Crystal & Case & Method & Remark & Fermi level position above the Si0.25Ge0.75 VBM where the stable charge state changes between 0 and -2 [eV] \\
\hline
Ge dangling bond (backed by two Ge and one Si) with added OH near the interface of SiO2 on relaxed Si0.25Ge0.75(001) & 0.5 Å into the Si0.25Ge0.75 from interface 2 & HISS & one site in one model; one charge is only metastable; a lower structure may be missing; the passivant doesn't stay bonded at the defect; the defect moves or rebonds away from this site; its rebonding leaves an atom further out short of a bond; the same calculation in HSE06 missed its lab check & 1.32 \\